First-principles data

Compound	System	Method	Remark	Result
Mg at the Σ5 (310)[001] symmetric tilt grain boundary in fcc Al	substituting for Al 1.8 Å from the boundary plane, one solute atom per 1.01 nm²	r2SCAN	this method missed its lab check	energy of the segregated solute minus that of the solute on a substitutional site in bulk Al -0.09 eV
Mg segregant at the Ti-terminated Al(111)/TiN(111) coincidence interface	one solute atom per 0.90 nm², matched at 13:12 surface cells, rotated by 16.1°, TiN strained by -1.7% and -1.7%	PBEsol	not checked against measurements; an idealized interface, with no sites tried inside the TiN	segregation energy at the most stable site, relative to a substitutional site in bulk Al (negative = favorable segregation) -0.16 eV